Computed values

RuAg3O3F3 in R3, no. 146 by r²SCAN → mean Bader basin volume (Ag) 17.4 Å³, mean Bader basin volume (Ru) 9.7 Å³, mean Bader basin volume (O) 11.8 Å³, mean Bader basin volume (F) 12.0 Å³
PtCa4 in Pm-3m, no. 221 by r²SCAN → mean Bader basin volume (Ca) 29.1 Å³, mean Bader basin volume (Pt) 64.5 Å³
SbO2(OH) in Fdd2 by r²SCAN → mean Bader basin volume (Sb) 8.9 Å³, mean Bader basin volume (O) 15.8 Å³, mean Bader basin volume (H) 2.9 Å³
Pa2MgCa3N6 in C2/m, no. 12 by r²SCAN → mean Bader basin volume (Ca) 12.2 Å³, mean Bader basin volume (Mg) 5.6 Å³, mean Bader basin volume (Pa) 16.6 Å³, mean Bader basin volume (N) 16.8 Å³
Ga4PdCoSc2 in Amm2, no. 38 by r²SCAN → mean Bader basin volume (Sc) 11.4 Å³, mean Bader basin volume (Co) 16.2 Å³, mean Bader basin volume (Pd) 20.7 Å³, mean Bader basin volume (Ga) 17.3 Å³
GaCu4Ca in P-6m2, no. 187 by r²SCAN → mean Bader basin volume (Ca) 13.4 Å³, mean Bader basin volume (Cu) 15.5 Å³, mean Bader basin volume (Ga) 16.4 Å³
AuAgPt in C2/m, no. 12 by r²SCAN → mean Bader basin volume (Pt) 17.4 Å³, mean Bader basin volume (Ag) 14.9 Å³, mean Bader basin volume (Au) 17.4 Å³
normal spinel magnesium orthostannate by r²SCAN → mean Bader basin volume (Mg) 4.5 Å³, mean Bader basin volume (Sn) 12.7 Å³, mean Bader basin volume (O) 14.3 Å³
Sc4Co3Pd in P4/mmm by r²SCAN → mean Bader basin volume (Sc) 10.8 Å³, mean Bader basin volume (Co) 20.6 Å³, mean Bader basin volume (Pd) 24.8 Å³
PtRuLa3 in Pnma, no. 62 by r²SCAN → mean Bader basin volume (La) 24.2 Å³, mean Bader basin volume (Ru) 26.9 Å³, mean Bader basin volume (Pt) 35.0 Å³
GeSi2As3 in C2/m, no. 12 by r²SCAN+rVV10 → mean Bader basin volume (Ge) 19.1 Å³, mean Bader basin volume (Si) 15.6 Å³, mean Bader basin volume (As) 29.6 Å³
Sc4InGaO in Cmcm by r²SCAN → mean Bader basin volume (Sc) 12.5 Å³, mean Bader basin volume (In) 38.8 Å³, mean Bader basin volume (Ga) 35.5 Å³, mean Bader basin volume (O) 12.1 Å³